formula; functional; result
Ir substituting for one Al atom at a depth of 2.8 Å in Al-terminated RuAl(100); rev-vdW-DF2; "Ir z-coordinate relative to the top atoms of the clean slab (positive towards vacuum) -2.82 angstrom; displacement Δr of Ir from its nominal lattice site 0.00 angstrom; shortest Ir–Ru distance 2.60 angstrom; shortest Ir–Al distance 2.83 angstrom; Ir Bader charge -0.56 e; maximum displacement of the host atoms 0.06 angstrom"
Ir_Si in Ti₅Si₃(0001) (top surface layer, Si/Ti-terminated); rev-vdW-DF2; "Ir z-coordinate relative to the top atoms of the clean slab (positive towards vacuum) -0.11 angstrom; displacement Δr of Ir from its nominal lattice site 0.13 angstrom; shortest Ir–Ti distance 2.47 angstrom; shortest Ir–Si distance 3.01 angstrom; Ir Bader charge -1.64 e; maximum displacement of the host atoms 0.24 angstrom"
ferromagnetic Co(0001) slab with one Ir-for-Co substitution 1.9 Å below the surface; rev-vdW-DF2; "Ir z-coordinate relative to the top atoms of the clean slab (positive towards vacuum) -1.91 angstrom; displacement Δr of Ir from its nominal lattice site 0.03 angstrom; shortest Ir–Co distance 2.48 angstrom; Ir Bader charge -0.57 e; shift in the total slab moment -0.9 μB; maximum displacement of the host atoms 0.10 angstrom"